Relaxed structures from a DFT study of Ti on W's site in free-standing monolayer 2H-WTe2

They can include metastable forms and reference structures, such as a clean host or a free molecule. Learned potentials proposed many of the starting structures, and made any amorphous part.

A slab (Te72TiW35, charge +2), relaxed in r2SCAN+rVV10:
108
Lattice="21.2283 0 0 -10.6142 18.3843 0 0 0 20" pbc="T T F"
Te -1.772 5.142 8.139
Te -7.048 14.279 8.14
Te 7.038 14.28 8.133
Te 5.272 17.34 8.132
Te 3.541 2.044 8.195
Te 7.084 2.043 8.207
Te 10.615 2.045 8.183
Te 14.152 2.035 8.197
Te 17.711 2.036 8.238
Te 0 2.084 8.201
Te 1.773 5.123 8.191
Te 5.311 5.114 8.207
Te 8.846 5.107 8.193
Te 12.387 5.107 8.211
Te 15.926 5.111 8.206
Te -3.541 8.175 8.213
Te 0.005 8.171 8.225
Te 3.538 8.177 8.186
Te 7.078 8.17 8.183
Te 10.616 8.174 8.21
Te 14.151 8.17 8.169
Te -5.305 11.23 8.211
Te -1.762 11.239 8.175
Te 1.759 11.239 8.182
Te 5.31 11.226 8.215
Te 8.838 11.238 8.196
Te 12.389 11.236 8.207
Te -3.536 14.303 8.225
Te -0.001 14.289 8.181
Te 3.539 14.3 8.227
Te 10.619 14.319 8.236
Te -8.81 17.341 8.199
Te 8.808 17.342 8.243
Te -5.292 17.359 8.191
Te -1.764 17.36 8.187
Te 1.763 17.37 8.216
Ti 0.055 0.029 10.002
W 3.586 0.009 10.001
W 10.591 0.02 10
W 12.378 3.043 10
W 1.802 3.102 10.001
W 5.303 3.062 10
W 8.867 3.066 10
W 15.908 3.063 10
W -1.76 3.192 10.001
W -3.504 6.109 10
W -0.028 6.086 10
W 3.533 6.149 10
W 7.088 6.145 10
W 10.604 6.123 10
W 14.163 6.159 10
W -1.774 9.228 10
W 1.795 9.218 10
W 5.312 9.163 10
W 8.826 9.198 10
W 12.415 9.185 10
W 15.887 9.174 10
W -3.51 12.233 10
W 3.518 12.23 10
W 10.605 12.246 10
W -7.073 12.294 10
W -0.008 12.253 10
W 7.086 12.302 9.999
W 8.724 15.226 10
W -8.733 15.265 10.001
W -5.358 15.318 10
W -1.734 15.33 10
W 1.736 15.315 10
W 5.359 15.351 9.999
W 6.932 18.324 10.001
W -3.523 18.369 10
W 3.584 18.37 10
Te 3.542 2.045 11.807
Te 7.085 2.043 11.793
Te 10.615 2.045 11.817
Te 14.151 2.035 11.804
Te 17.71 2.036 11.764
Te 0 2.085 11.802
Te 1.773 5.123 11.81
Te 5.311 5.114 11.793
Te 8.846 5.107 11.807
Te 12.387 5.107 11.789
Te 15.925 5.111 11.795
Te -3.541 8.175 11.788
Te 0.005 8.172 11.775
Te 3.538 8.177 11.814
Te 7.078 8.171 11.816
Te 10.616 8.174 11.79
Te 14.151 8.17 11.831
Te -5.304 11.23 11.789
Te -1.762 11.239 11.825
Te 1.759 11.24 11.817
Te 5.31 11.226 11.784
Te 8.838 11.238 11.804
Te 12.389 11.236 11.794
Te -3.535 14.303 11.775
Te -0.001 14.289 11.818
Te 3.539 14.299 11.772
Te 10.618 14.319 11.765
Te -8.81 17.341 11.804
Te 8.807 17.341 11.76
Te -5.291 17.359 11.811
Te -1.764 17.36 11.814
Te 1.763 17.37 11.783
Te -1.772 5.143 11.862
Te -7.048 14.278 11.861
Te 7.039 14.28 11.866
Te 5.271 17.34 11.868

A slab (Te72TiW35, charge +2, net moment 2 μB), relaxed in r2SCAN+rVV10:
108
Lattice="21.2283 0 0 -10.6142 18.3843 0 0 0 20" pbc="T T F"
Te 3.535 2.037 8.212
Te 7.081 2.041 8.202
Te 10.617 2.048 8.183
Te 14.152 2.041 8.203
Te 17.697 2.038 8.211
Te 0.003 2.1 8.223
Te -1.773 5.146 8.163
Te 1.777 5.147 8.161
Te 5.309 5.113 8.204
Te 8.848 5.106 8.203
Te 12.385 5.106 8.201
Te 15.924 5.112 8.204
Te -3.541 8.178 8.199
Te 0.002 8.178 8.219
Te 3.546 8.178 8.2
Te 7.079 8.169 8.181
Te 10.617 8.172 8.204
Te 14.153 8.168 8.183
Te -5.302 11.227 8.205
Te -1.759 11.238 8.184
Te 1.763 11.239 8.183
Te 5.307 11.228 8.203
Te 8.845 11.233 8.206
Te 12.389 11.233 8.203
Te -7.037 14.272 8.151
Te -3.532 14.298 8.222
Te 0.003 14.293 8.184
Te 3.537 14.297 8.222
Te 7.043 14.272 8.152
Te 10.618 14.313 8.214
Te -8.792 17.331 8.23
Te -5.263 17.348 8.158
Te 5.27 17.349 8.16
Te 8.798 17.331 8.228
Te -1.756 17.366 8.201
Te 1.761 17.366 8.2
Ti 0.002 0.009 10
W 10.617 0.025 10
W 5.308 3.065 10
W 8.858 3.053 10
W 12.376 3.056 10
W 15.924 3.065 10
W -1.797 3.164 10
W 1.802 3.168 10
W -3.518 6.131 10
W 0.003 6.101 10
W 3.522 6.128 10
W 7.08 6.145 10
W 10.618 6.128 10
W 14.152 6.142 10
W -1.783 9.214 10
W 1.786 9.217 10
W 5.327 9.183 10
W 8.829 9.183 10
W 12.404 9.187 10
W 15.906 9.18 10
W -3.518 12.233 10
W 3.523 12.231 10
W -7.072 12.277 10
W 0.002 12.26 10
W 7.074 12.277 10
W 10.619 12.264 10
W -8.748 15.232 10
W 8.757 15.233 10
W -5.34 15.338 10
W -1.74 15.321 10
W 1.745 15.322 10
W 5.343 15.337 10
W -6.961 18.354 10
W -3.542 18.371 10
W 3.546 18.37 10
W 6.971 18.356 10
Te 3.535 2.037 11.788
Te 7.081 2.041 11.797
Te 10.617 2.048 11.817
Te 14.152 2.04 11.797
Te 17.697 2.038 11.79
Te 0.003 2.1 11.777
Te -1.773 5.146 11.837
Te 1.777 5.147 11.839
Te 5.309 5.113 11.796
Te 8.848 5.106 11.797
Te 12.385 5.106 11.799
Te 15.924 5.113 11.796
Te -3.541 8.178 11.801
Te 0.002 8.178 11.781
Te 3.546 8.178 11.799
Te 7.079 8.169 11.819
Te 10.617 8.172 11.796
Te 14.153 8.168 11.818
Te -5.302 11.228 11.795
Te -1.759 11.238 11.816
Te 1.763 11.239 11.817
Te 5.307 11.228 11.797
Te 8.844 11.233 11.794
Te 12.389 11.233 11.797
Te -7.037 14.272 11.849
Te -3.532 14.298 11.779
Te 0.003 14.293 11.816
Te 3.537 14.297 11.778
Te 7.043 14.272 11.847
Te 10.617 14.314 11.785
Te -8.792 17.332 11.77
Te -5.263 17.348 11.842
Te 5.27 17.349 11.84
Te 8.798 17.331 11.771
Te -1.756 17.366 11.799
Te 1.761 17.366 11.8

A slab (Te72TiW35, net moment 2 μB), relaxed in r2SCAN+rVV10:
108
Lattice="21.2283 0 0 -10.6142 18.3843 0 0 0 20" pbc="T T F"
Te 3.547 2.048 8.178
Te 7.081 2.043 8.211
Te 10.614 2.044 8.2
Te 14.155 2.038 8.199
Te 17.708 2.041 8.229
Te 0.005 2.086 8.205
Te -1.771 5.143 8.158
Te 1.778 5.12 8.21
Te 5.311 5.111 8.21
Te 8.849 5.108 8.191
Te 12.387 5.106 8.209
Te 15.925 5.11 8.206
Te -3.537 8.176 8.21
Te 0.006 8.176 8.212
Te 3.541 8.179 8.185
Te 7.078 8.17 8.201
Te 10.616 8.173 8.209
Te 14.153 8.171 8.186
Te -5.302 11.232 8.21
Te -1.764 11.237 8.187
Te 1.766 11.236 8.198
Te 5.305 11.227 8.207
Te 8.843 11.239 8.198
Te 12.388 11.236 8.205
Te -7.045 14.278 8.157
Te -3.531 14.301 8.213
Te -0.001 14.295 8.198
Te 3.535 14.297 8.211
Te 7.042 14.276 8.163
Te 10.621 14.315 8.23
Te -8.806 17.346 8.206
Te 5.27 17.345 8.163
Te 8.811 17.343 8.236
Te -5.292 17.363 8.21
Te -1.761 17.361 8.185
Te 1.762 17.365 8.207
Ti 0.048 0.028 10.001
W 3.573 0.038 10
W 10.601 0.001 10
W 1.82 3.076 10
W 5.295 3.057 10
W 8.854 3.077 10
W 12.388 3.052 10
W 15.914 3.066 10
W -1.766 3.17 10
W -3.517 6.121 10
W -0.025 6.119 10
W 7.093 6.129 10
W 10.607 6.124 10
W 14.158 6.145 10
W 3.544 6.163 10
W -1.767 9.214 10
W 1.789 9.198 10
W 5.302 9.18 10
W 8.838 9.202 10
W 12.401 9.189 10
W 15.906 9.183 10
W -3.518 12.247 10
W 3.532 12.248 10
W 10.612 12.248 10
W -7.072 12.278 10
W -0.007 12.252 10
W 7.074 12.268 10
W -8.75 15.269 10
W -5.328 15.303 10
W -1.754 15.334 10
W 1.759 15.318 10
W 5.321 15.328 10
W 8.756 15.251 10
W 6.972 18.343 10
W -3.506 18.371 10
W 3.547 18.376 10
Te 3.547 2.048 11.822
Te 7.081 2.043 11.79
Te 10.614 2.044 11.8
Te 14.155 2.038 11.802
Te 17.708 2.041 11.771
Te 0.005 2.086 11.796
Te -1.771 5.143 11.842
Te 1.778 5.12 11.791
Te 5.311 5.111 11.79
Te 8.849 5.108 11.809
Te 12.387 5.106 11.791
Te 15.925 5.11 11.795
Te -3.537 8.176 11.79
Te 0.006 8.176 11.788
Te 3.541 8.179 11.815
Te 7.078 8.17 11.8
Te 10.616 8.174 11.791
Te 14.153 8.171 11.814
Te -5.302 11.233 11.79
Te -1.764 11.237 11.813
Te 1.765 11.236 11.802
Te 5.306 11.227 11.793
Te 8.842 11.239 11.802
Te 12.388 11.236 11.795
Te -7.046 14.278 11.843
Te -3.531 14.301 11.787
Te -0.001 14.295 11.802
Te 3.535 14.297 11.789
Te 7.043 14.276 11.836
Te 10.621 14.315 11.77
Te -8.807 17.346 11.795
Te 5.27 17.345 11.837
Te 8.811 17.343 11.764
Te -5.292 17.363 11.791
Te -1.76 17.361 11.815
Te 1.762 17.365 11.793

A slab (Te72TiW35), relaxed in r2SCAN+rVV10:
108
Lattice="21.2283 0 0 -10.6142 18.3843 0 0 0 20" pbc="T T F"
Te -1.765 5.148 8.135
Te 5.274 17.34 8.136
Te 3.557 2.041 8.179
Te 7.091 2.042 8.205
Te 10.619 2.04 8.194
Te 14.164 2.032 8.198
Te 0.013 2.074 8.224
Te 1.776 5.122 8.212
Te 5.312 5.105 8.211
Te 8.854 5.106 8.194
Te 12.394 5.101 8.217
Te 15.936 5.103 8.198
Te -3.534 8.171 8.221
Te 0.009 8.174 8.209
Te 3.547 8.179 8.185
Te 7.081 8.169 8.208
Te 10.62 8.165 8.194
Te 14.158 8.169 8.193
Te -5.298 11.234 8.193
Te -1.765 11.24 8.191
Te 1.77 11.235 8.207
Te 5.305 11.224 8.185
Te 8.85 11.232 8.21
Te 12.392 11.223 8.205
Te -7.08 14.294 8.213
Te -3.532 14.296 8.203
Te -0.002 14.294 8.191
Te 3.54 14.29 8.208
Te 7.068 14.287 8.214
Te 10.625 14.284 8.178
Te 8.826 17.338 8.224
Te -8.831 17.355 8.166
Te -5.303 17.37 8.213
Te -1.763 17.356 8.193
Te 1.772 17.36 8.222
Te 17.728 2.022 8.257
W 3.534 0.028 10
W 10.601 0.007 10
W 5.309 3.047 10
W 12.39 3.037 10
W 1.842 3.077 10
W 8.863 3.071 10
W 15.913 3.069 10
W -1.736 3.209 10
W -3.503 6.095 10
W -0.039 6.116 10
W 7.091 6.121 10
W 10.612 6.13 10
W 14.179 6.137 10
W 3.546 6.162 10
W -1.755 9.214 10
W 1.79 9.188 10
W 5.301 9.197 10
W 8.86 9.184 10
W 12.387 9.174 10
W 15.909 9.201 10
W -7.06 12.237 10
W -3.53 12.247 10
W 3.553 12.242 10
W 7.052 12.232 10
W -0.008 12.261 10
W 10.629 12.265 10
W -5.297 15.316 10
W -1.757 15.319 10
W 1.758 15.298 10
W 8.874 15.254 10
W 12.355 15.311 10
W 5.296 15.361 10
Ti -10.544 18.345 10
W 6.969 18.284 10
W -3.513 18.381 10
W 3.584 18.372 10
Te 17.728 2.022 11.743
Te 3.556 2.041 11.821
Te 7.091 2.042 11.795
Te 10.619 2.04 11.806
Te 14.164 2.032 11.802
Te 0.013 2.074 11.776
Te 1.776 5.122 11.788
Te 5.312 5.105 11.79
Te 8.854 5.106 11.806
Te 12.394 5.101 11.783
Te 15.937 5.103 11.802
Te -3.534 8.171 11.779
Te 0.009 8.174 11.791
Te 3.547 8.179 11.815
Te 7.081 8.169 11.792
Te 10.62 8.165 11.806
Te 14.158 8.169 11.807
Te -5.298 11.234 11.807
Te -1.765 11.24 11.809
Te 1.77 11.235 11.793
Te 5.305 11.224 11.815
Te 8.85 11.232 11.79
Te 12.392 11.223 11.795
Te -7.08 14.294 11.787
Te -3.532 14.296 11.797
Te -0.002 14.294 11.809
Te 3.54 14.29 11.792
Te 7.068 14.287 11.787
Te 10.625 14.284 11.823
Te 8.826 17.338 11.777
Te -8.831 17.355 11.834
Te -5.304 17.37 11.787
Te -1.763 17.356 11.807
Te 1.772 17.36 11.778
Te -1.764 5.148 11.865
Te 5.274 17.34 11.864

A slab (Te72TiW35, charge +1, net moment 3 μB), relaxed in r2SCAN+rVV10:
108
Lattice="21.2283 0 0 -10.6142 18.3843 0 0 0 20" pbc="T T F"
Te 3.534 2.039 8.216
Te 7.08 2.041 8.206
Te 10.616 2.047 8.189
Te 14.152 2.041 8.204
Te 17.699 2.041 8.213
Te 0.003 2.101 8.228
Te -1.773 5.149 8.164
Te 1.777 5.148 8.164
Te 5.308 5.112 8.205
Te 8.846 5.107 8.202
Te 12.385 5.107 8.202
Te 15.924 5.112 8.204
Te -3.542 8.179 8.2
Te 0.001 8.176 8.217
Te 3.544 8.178 8.203
Te 7.08 8.17 8.189
Te 10.615 8.172 8.202
Te 14.15 8.17 8.189
Te -5.303 11.227 8.201
Te -1.763 11.239 8.19
Te 1.764 11.238 8.188
Te 5.304 11.228 8.2
Te 8.842 11.235 8.204
Te 12.389 11.234 8.203
Te -7.041 14.274 8.163
Te -3.533 14.298 8.218
Te 0.001 14.293 8.189
Te 3.534 14.297 8.217
Te 7.045 14.275 8.162
Te 10.617 14.307 8.215
Te -8.793 17.335 8.226
Te -5.267 17.349 8.166
Te 5.272 17.349 8.163
Te 8.802 17.338 8.226
Te -1.759 17.365 8.202
Te 1.762 17.365 8.201
Ti 0.005 0.001 10.002
W 10.616 0.018 10
W 5.308 3.067 10.002
W 8.856 3.059 10.001
W 12.377 3.058 9.999
W 15.923 3.066 9.999
W -1.796 3.169 10.001
W 1.801 3.17 10.002
W -3.52 6.133 10
W 0.002 6.103 10.001
W 3.524 6.131 10.001
W 7.076 6.139 10
W 10.615 6.129 10
W 14.154 6.138 9.999
W -1.779 9.21 10
W 1.781 9.212 10
W 5.323 9.186 10
W 8.836 9.189 10
W 12.392 9.189 9.999
W 15.908 9.184 10
W -3.528 12.238 10
W 3.528 12.237 10
W -7.065 12.269 10
W 0.002 12.258 10
W 7.065 12.27 9.999
W 10.616 12.255 9.999
W -8.765 15.245 10
W 8.771 15.246 9.999
W -5.328 15.334 10.001
W -1.746 15.321 10.001
W 1.747 15.322 10
W 5.331 15.334 9.998
W -6.97 18.357 10.002
W -3.541 18.369 10.001
W 3.546 18.37 9.999
W 6.977 18.359 9.999
Te 3.533 2.039 11.788
Te 7.081 2.041 11.796
Te 10.616 2.047 11.811
Te 14.151 2.041 11.795
Te 17.699 2.04 11.786
Te 0.003 2.101 11.774
Te -1.773 5.149 11.837
Te 1.776 5.149 11.838
Te 5.308 5.112 11.797
Te 8.846 5.107 11.798
Te 12.385 5.107 11.797
Te 15.924 5.112 11.795
Te -3.543 8.179 11.799
Te 0.001 8.177 11.784
Te 3.545 8.179 11.798
Te 7.08 8.17 11.811
Te 10.615 8.172 11.797
Te 14.149 8.17 11.81
Te -5.303 11.227 11.799
Te -1.763 11.239 11.81
Te 1.765 11.239 11.812
Te 5.305 11.229 11.799
Te 8.842 11.235 11.794
Te 12.388 11.234 11.796
Te -7.042 14.273 11.838
Te -3.532 14.297 11.784
Te 0.002 14.293 11.812
Te 3.536 14.298 11.782
Te 7.046 14.275 11.835
Te 10.615 14.308 11.784
Te -8.794 17.334 11.777
Te -5.266 17.348 11.838
Te 5.272 17.349 11.835
Te 8.8 17.336 11.774
Te -1.757 17.365 11.799
Te 1.763 17.365 11.798

A slab (Te72TiW35, charge +1, net moment 1 μB), relaxed in r2SCAN+rVV10:
108
Lattice="21.2283 0 0 -10.6142 18.3843 0 0 0 20" pbc="T T F"
Te 3.532 2.041 8.218
Te 7.082 2.04 8.2
Te 10.615 2.046 8.187
Te 14.149 2.04 8.204
Te 17.698 2.04 8.222
Te 0 2.093 8.221
Te -1.772 5.145 8.158
Te 1.774 5.144 8.16
Te 5.307 5.111 8.206
Te 8.846 5.107 8.205
Te 12.386 5.107 8.203
Te 15.924 5.114 8.204
Te -3.541 8.177 8.202
Te 0.002 8.173 8.222
Te 3.545 8.177 8.203
Te 7.08 8.17 8.185
Te 10.616 8.173 8.204
Te 14.151 8.171 8.188
Te -5.302 11.229 8.203
Te -1.761 11.239 8.188
Te 1.766 11.239 8.186
Te 5.306 11.228 8.202
Te 8.843 11.235 8.207
Te 12.39 11.234 8.2
Te -7.046 14.278 8.167
Te -3.532 14.297 8.215
Te 0.002 14.292 8.188
Te 3.538 14.298 8.222
Te 7.047 14.279 8.16
Te 10.614 14.307 8.217
Te -8.804 17.341 8.221
Te -5.272 17.35 8.167
Te 5.273 17.349 8.158
Te 8.803 17.341 8.22
Te -1.759 17.364 8.203
Te 1.764 17.365 8.202
W 10.618 0.018 10
Ti 21.224 0.004 10.002
W 5.315 3.063 10
W 8.854 3.055 10
W 12.373 3.057 10
W 15.916 3.07 10
W -1.789 3.176 10
W 1.795 3.172 10
W -3.518 6.128 10
W 0 6.092 10
W 3.519 6.128 10
W 7.076 6.145 10
W 10.617 6.129 10
W 14.155 6.142 10
W -1.781 9.213 10
W 1.784 9.215 10
W 5.327 9.183 10
W 8.832 9.186 10
W 12.396 9.192 10
W 15.909 9.183 10
W -3.524 12.24 10
W 3.528 12.234 10
W -7.069 12.268 10
W 0.005 12.256 10
W 7.068 12.275 10
W 10.622 12.252 10
W 8.767 15.247 10
W -8.771 15.256 10
W -5.325 15.332 10
W -1.746 15.318 10
W 1.746 15.322 10
W 5.339 15.341 10
W 6.971 18.348 10
W -6.982 18.354 10.001
W -3.543 18.375 10
W 3.55 18.369 10
Te 3.532 2.041 11.782
Te 7.082 2.04 11.799
Te 10.615 2.046 11.812
Te 14.149 2.04 11.796
Te 17.698 2.04 11.778
Te 0 2.094 11.781
Te -1.772 5.146 11.842
Te 1.774 5.145 11.84
Te 5.307 5.112 11.794
Te 8.846 5.107 11.795
Te 12.386 5.107 11.797
Te 15.923 5.114 11.796
Te -3.541 8.177 11.798
Te 0.002 8.174 11.778
Te 3.546 8.177 11.797
Te 7.08 8.17 11.815
Te 10.616 8.173 11.795
Te 14.151 8.171 11.812
Te -5.302 11.229 11.796
Te -1.761 11.239 11.811
Te 1.766 11.239 11.814
Te 5.306 11.228 11.797
Te 8.843 11.235 11.793
Te 12.39 11.234 11.8
Te -7.046 14.277 11.833
Te -3.532 14.297 11.784
Te 0.002 14.292 11.811
Te 3.538 14.299 11.778
Te 7.048 14.279 11.84
Te 10.614 14.307 11.782
Te -8.803 17.34 11.78
Te -5.271 17.35 11.834
Te 5.273 17.349 11.842
Te 8.802 17.34 11.781
Te -1.759 17.364 11.796
Te 1.764 17.365 11.798

A slab (Te72TiW35, charge +1, net moment 3 μB), relaxed in HSE06:
108
Lattice="21.1208 0 0 -10.5604 18.2912 0 0 0 20" pbc="T T F"
Te 3.519 2.031 8.225
Te 7.046 2.028 8.206
Te 10.561 2.036 8.19
Te 14.076 2.029 8.206
Te 17.604 2.032 8.225
Te 0.001 2.091 8.234
Te -1.765 5.125 8.161
Te 1.766 5.125 8.161
Te 5.28 5.088 8.206
Te 8.8 5.08 8.207
Te 12.322 5.08 8.207
Te 15.842 5.088 8.206
Te -3.526 8.137 8.205
Te 0.001 8.135 8.221
Te 3.527 8.137 8.205
Te 7.044 8.128 8.19
Te 10.561 8.13 8.207
Te 14.078 8.127 8.19
Te -5.276 11.169 8.205
Te -1.754 11.181 8.192
Te 1.755 11.181 8.192
Te 5.277 11.169 8.205
Te 8.795 11.175 8.206
Te 12.328 11.175 8.206
Te -7.004 14.2 8.161
Te -3.516 14.224 8.221
Te 0 14.221 8.192
Te 3.516 14.224 8.221
Te 7.004 14.199 8.16
Te 10.561 14.228 8.225
Te -8.75 17.246 8.233
Te 8.751 17.246 8.233
Te -5.239 17.258 8.162
Te -1.75 17.277 8.205
Te 1.751 17.277 8.205
Te 5.24 17.258 8.161
Ti 0.001 0 10.002
W 10.561 0.019 10
W 8.811 3.04 10
W 12.312 3.04 10
W 5.291 3.055 10
W 15.831 3.054 10
W -1.787 3.167 10.001
W 1.788 3.167 10.001
W -3.502 6.099 10
W 0 6.07 10
W 3.504 6.098 10
W 7.038 6.11 10
W 10.561 6.097 10
W 14.084 6.11 10
W 5.297 9.136 10
W 8.788 9.142 10
W 12.333 9.142 10
W 15.825 9.136 10
W -1.771 9.164 10
W 1.772 9.164 10
W -7.03 12.208 10
W -3.51 12.176 10
W 0.001 12.194 10
W 3.511 12.175 10
W 7.031 12.208 10
W 10.561 12.181 10
W -8.711 15.161 10.001
W -1.738 15.244 10
W 1.739 15.244 10
W 8.712 15.16 10
W -5.304 15.256 10.001
W 5.305 15.256 10
W -6.925 18.256 10.001
W -3.527 18.276 10.001
W 3.528 18.276 10
W 6.926 18.256 10.001
Te 3.519 2.031 11.777
Te 7.046 2.029 11.795
Te 10.561 2.036 11.81
Te 14.075 2.028 11.795
Te 17.604 2.031 11.777
Te 0.001 2.092 11.768
Te -1.765 5.126 11.84
Te 1.766 5.126 11.84
Te 5.28 5.088 11.795
Te 8.8 5.081 11.793
Te 12.322 5.08 11.794
Te 15.842 5.088 11.795
Te -3.525 8.137 11.796
Te 0.001 8.135 11.779
Te 3.527 8.137 11.795
Te 7.044 8.128 11.81
Te 10.561 8.13 11.794
Te 14.078 8.128 11.81
Te -5.276 11.169 11.795
Te -1.754 11.181 11.808
Te 1.755 11.181 11.808
Te 5.277 11.169 11.795
Te 8.794 11.175 11.795
Te 12.327 11.175 11.795
Te -7.004 14.199 11.84
Te -3.515 14.224 11.779
Te 0.001 14.221 11.808
Te 3.516 14.224 11.779
Te 7.005 14.199 11.839
Te 10.56 14.229 11.776
Te -8.749 17.245 11.77
Te 8.75 17.244 11.769
Te -5.238 17.258 11.84
Te -1.75 17.277 11.795
Te 1.752 17.277 11.795
Te 5.24 17.257 11.839

A slab (Te72TiW35, charge +1, net moment 1 μB), relaxed in HSE06:
108
Lattice="21.1208 0 0 -10.5604 18.2912 0 0 0 20" pbc="T T F"
Te 3.518 2.031 8.228
Te 7.047 2.028 8.206
Te 10.56 2.037 8.192
Te 14.074 2.028 8.207
Te 17.602 2.032 8.228
Te -0.002 2.088 8.233
Te -1.765 5.125 8.159
Te 1.763 5.123 8.159
Te 5.279 5.088 8.209
Te 8.799 5.08 8.21
Te 12.321 5.081 8.209
Te 15.842 5.089 8.209
Te -3.526 8.136 8.207
Te 0 8.132 8.226
Te 3.526 8.136 8.208
Te 7.044 8.127 8.19
Te 10.561 8.13 8.209
Te 14.077 8.128 8.192
Te -5.276 11.169 8.208
Te -1.754 11.181 8.194
Te 1.755 11.181 8.192
Te 5.277 11.169 8.206
Te 8.794 11.175 8.207
Te 12.329 11.174 8.205
Te -7.004 14.201 8.162
Te -3.515 14.224 8.222
Te 0 14.22 8.194
Te 3.517 14.225 8.225
Te 7.004 14.201 8.155
Te 10.561 14.228 8.226
Te -8.752 17.247 8.228
Te 8.753 17.248 8.228
Te -5.241 17.258 8.164
Te -1.751 17.276 8.208
Te 1.751 17.277 8.206
Te 5.241 17.257 8.157
W 10.562 0.019 10.002
Ti 21.12 -0.002 9.997
W 8.809 3.039 10.003
W 12.31 3.04 10.002
W 5.294 3.053 10.002
W 15.828 3.056 10.002
W -1.789 3.172 10.002
W 1.789 3.171 10.002
W -3.499 6.097 10.003
W -0.001 6.062 10.002
W 3.498 6.096 10.002
W 7.037 6.112 10.002
W 10.561 6.097 10.002
W 14.083 6.111 10.003
W 5.299 9.135 10.001
W 8.786 9.141 10.001
W 12.333 9.143 10.002
W 15.825 9.135 10.003
W -1.773 9.164 10.003
W 1.773 9.165 10.002
W -7.032 12.209 10.001
W -3.509 12.177 10.002
W 0.002 12.193 10.002
W 3.51 12.173 10.001
W 7.03 12.214 10
W 10.564 12.179 10
W -8.711 15.166 10
W -1.739 15.242 10.002
W 1.738 15.245 10.001
W 8.708 15.156 9.997
W -5.303 15.256 10.002
W 5.311 15.26 9.999
W -6.93 18.253 10.002
W -3.528 18.277 10.002
W 3.531 18.274 10.001
W 6.921 18.253 9.999
Te 3.517 2.031 11.776
Te 7.046 2.028 11.799
Te 10.56 2.036 11.812
Te 14.074 2.027 11.796
Te 17.603 2.029 11.774
Te -0.001 2.086 11.769
Te -1.764 5.124 11.845
Te 1.763 5.123 11.845
Te 5.278 5.088 11.795
Te 8.799 5.081 11.795
Te 12.321 5.08 11.796
Te 15.842 5.088 11.796
Te -3.526 8.136 11.798
Te 0 8.132 11.779
Te 3.526 8.136 11.796
Te 7.044 8.128 11.814
Te 10.56 8.131 11.794
Te 14.077 8.128 11.812
Te -5.277 11.17 11.796
Te -1.754 11.181 11.811
Te 1.756 11.181 11.811
Te 5.278 11.17 11.795
Te 8.794 11.177 11.793
Te 12.328 11.175 11.798
Te -7.006 14.201 11.84
Te -3.516 14.224 11.782
Te 0.001 14.22 11.81
Te 3.519 14.225 11.777
Te 7.006 14.202 11.842
Te 10.56 14.23 11.772
Te -8.754 17.247 11.771
Te 8.753 17.245 11.767
Te -5.241 17.258 11.84
Te -1.751 17.276 11.796
Te 1.752 17.277 11.797
Te 5.242 17.257 11.842

A slab (Te72TiW35, net moment 2 μB), relaxed in HSE06:
108
Lattice="21.1208 0 0 -10.5604 18.2912 0 0 0 20" pbc="T T F"
Te 3.531 2.037 8.176
Te 7.045 2.032 8.214
Te 10.558 2.034 8.202
Te 14.08 2.026 8.2
Te 17.614 2.032 8.237
Te 0.004 2.076 8.216
Te -1.765 5.12 8.155
Te 1.765 5.093 8.214
Te 5.282 5.085 8.213
Te 8.803 5.083 8.192
Te 12.323 5.08 8.212
Te 15.843 5.086 8.206
Te -3.521 8.134 8.213
Te 0.004 8.134 8.214
Te 3.521 8.137 8.186
Te 7.04 8.127 8.202
Te 10.56 8.132 8.212
Te 14.08 8.129 8.188
Te -5.277 11.175 8.213
Te -1.757 11.18 8.188
Te 1.755 11.178 8.2
Te 5.276 11.168 8.208
Te 8.795 11.181 8.199
Te 12.326 11.178 8.206
Te -7.008 14.203 8.155
Te -3.514 14.228 8.215
Te -0.003 14.222 8.2
Te 3.514 14.223 8.212
Te 7 14.2 8.159
Te 10.567 14.238 8.237
Te -8.761 17.257 8.213
Te -5.267 17.274 8.215
Te -1.753 17.273 8.186
Te 1.75 17.276 8.208
Te 5.239 17.254 8.16
Te 8.764 17.253 8.247
Ti 0.05 0.028 10.003
W 3.557 0.045 10.001
W 10.546 0.001 9.999
W 5.265 3.04 10
W 12.324 3.036 9.999
W 1.82 3.058 10.001
W 8.808 3.063 9.999
W 15.825 3.055 10
W -1.76 3.166 10.001
W -3.5 6.089 10
W -0.031 6.089 10
W 3.523 6.131 9.999
W 7.057 6.097 9.999
W 10.552 6.092 9.999
W 14.086 6.114 10
W 1.778 9.149 9.999
W 5.273 9.132 9.999
W 12.338 9.142 9.999
W 15.823 9.136 10
W -1.758 9.167 9.999
W 8.79 9.155 9.999
W -7.038 12.216 10
W -3.501 12.185 10
W -0.009 12.189 9.999
W 3.513 12.185 9.998
W 7.034 12.206 9.998
W 10.558 12.178 9.999
W -8.697 15.186 10
W -5.303 15.221 10
W 1.749 15.241 9.999
W 5.293 15.249 9.998
W 8.7 15.163 9.999
W -1.747 15.257 9.999
W 6.923 18.244 10
W -3.488 18.276 10
W 3.527 18.28 9.999
Te 3.531 2.038 11.825
Te 7.045 2.032 11.786
Te 10.559 2.034 11.796
Te 14.079 2.026 11.799
Te 17.613 2.031 11.763
Te 0.004 2.077 11.787
Te -1.765 5.121 11.845
Te 1.765 5.094 11.786
Te 5.282 5.085 11.786
Te 8.803 5.083 11.806
Te 12.323 5.08 11.787
Te 15.843 5.086 11.793
Te -3.521 8.135 11.786
Te 0.004 8.135 11.785
Te 3.522 8.138 11.812
Te 7.04 8.127 11.796
Te 10.56 8.132 11.787
Te 14.079 8.129 11.811
Te -5.276 11.175 11.787
Te -1.757 11.18 11.81
Te 1.755 11.178 11.797
Te 5.276 11.168 11.789
Te 8.794 11.181 11.799
Te 12.326 11.178 11.793
Te -7.008 14.203 11.845
Te -3.513 14.228 11.785
Te -0.002 14.222 11.797
Te 3.515 14.223 11.784
Te 7.001 14.2 11.837
Te 10.565 14.239 11.762
Te -8.76 17.256 11.79
Te -5.265 17.274 11.787
Te -1.752 17.272 11.812
Te 1.75 17.276 11.79
Te 5.238 17.253 11.837
Te 8.761 17.251 11.754
